Formula & Symmetry & Functional & Average Mo-site bond length (3 nearest neighbors) [angstrom] \\
\hline
Mo2TaVC2 & #8 & PBEsol & 2.095 \\
HfMo2TiN2 & #6 & r2SCAN & 2.115 \\